Q: What does DFT-PBEsol give for the band of the Si-H stretch of SiH bonded to C and two Si (one mode per cell) at the reacting site after the step SiH4(g) → SiH3* + H* (at the two atoms of one dimer (bare Si and bare C)) on clean (2 × 1) Si(001) surface (2.4 nm² cell) (remark: the product may have lower forms)?
A: The mean bond length ⟨r⟩ of the stretching bonds is 1.510 Å.

Task: estimate the DFT-PBEsol result for the band of the N-C stretch of CH2 bonded to C and N (mixed with the N-C stretch of CH3 bonded to N; skeletal bend at Hf bonded to three N and O; one mode per cell) at the reacting site before the step O-H* + O-Hf(NEtMe)3* → (O)2Hf(NEtMe)2* + HNEtMe (earlier: Hf(NEtMe)4 binds at O-H and loses NEtMe as HNEtMe) on amorphous SiO2 slab bearing 4.1 OH per square nanometer of surface (1.5 nm² cell) (remark: one small patch, and a learned potential made the glass).
Answer: mean bond length ⟨r⟩ of the stretching bonds 1.455 Å

Q: What does DFT-PBEsol give for the band of the symmetric N-H stretch of weakly hydrogen-bonded NH2 bonded to Hf and Si (one mode per cell) at the reacting site after the step N-HfCl3* + NH3 → N-HfCl2(NH2)* + HCl (earlier: HfCl4 binds at N-H and loses Cl as HCl) on β-Si3N4(0001) with 6.0 NH2/nm² and 6.0 NH/nm² (1.5 nm² cell) (remark: the product may have lower forms)?
A: The mean bond length ⟨r⟩ of the stretching bonds is 1.024 Å.